Computed values

| Crystal | Symmetry | Theory | Remark | Energy of formation [eV/atom] |
|---|---|---|---|---|
| Ti6In2N | P4/mmm | LDA | - | -0.72 |
| BaRh3Al2 | #191 | PBEsol | - | -0.66 |
| In3GaTeSeS2 | Pm | r2SCAN+D3(BJ) | doubtful: it includes the strain energy of another functional's geometry | -0.60 |
| Co7Ge | #225 | LDA | doubtful | -0.05 |
| Mo2PtCu | #25 | PBEsol | - | -0.07 |
| LaZrPd2 | #123 | r2SCAN+SOC | - | -0.68 |
| Hf3TiRh2 | #123 | PBEsol | - | -0.57 |
| Li3Lu3ZnAg2 | #174 | PBEsol | - | -0.15 |
| Zr2Ru3Sn | #164 | RPA@r2SCAN | - | -0.69 |
| FrFeF6 | #166 | HSE06 | - | -2.17 |
| SnSi8C | #160 | r2SCAN+SOC | - | 0.29 |
| BaTiNb2O8 | #12 | HSE06 | - | -2.94 |
| SrPd2P4 | #139 | HSE06 | - | -0.74 |
| BeHgS2 | I-42d | PET-MAD-S 1.6+D3(BJ) (machine-learned potential) | - | -0.78 |
| HfZrSe3Te | #156 | LDA | - | -1.23 |
| NiCu3Ag2 | #164 | PBEsol | - | 0.14 |
| GaAl3SbAs3 | Pmm2 | r2SCAN | - | -0.49 |
| Fr2CaCl4 | #139 | PET-MAD-S 1.6 (machine-learned potential) | - | -2.46 |
| TaMo | Fd-3m | PBEsol | - | -0.09 |
| Nb3Pd | Pm-3n | r2SCAN | - | -0.17 |
| AlNbO4 (aluminum niobate) | #30 | LDA | doubtful: it includes the strain energy of another functional's geometry | -3.23 |
| VTaAl6 | #123 | vdW-DF-cx | doubtful: it includes the strain energy of another functional's geometry | -0.30 |
| Zr2Ta2CN | P2/m | SG4 | - | -0.93 |
| In2AlGaTe2Se2 | #1 | rSCAN | doubtful: it includes the strain energy of another functional's geometry | -0.54 |